First-principles data

With HSE06+D3(BJ), we obtain for Li2TiBr6 (P-31m, No. 162) (on the lattice of Li2HfBr6) a calculated Eg (direct) of 2.630 eV and a hole conductivity effective mass (directional harmonic mean) of 0.995 m₀.
Experiment gives unstrained PtTe (orthorhombic) a band gap of 0 eV (a metal, no gap). Calculations on PtTe (P6_3/mmc, No. 194) (on the lattice of MgTe) with HSEsol yield a calculated bandgap energy of 0.00 eV.
Calculations on Zr4N3 (Cmmm) (-1.2% biaxial strain in the (001) plane) with PBEsol yield a V/N of 13.3 A^3/atom.
Calculations on AgGaSe2O8 (C2/m) with r²SCAN yield a formation energy from the elements of -0.92 eV atom⁻¹.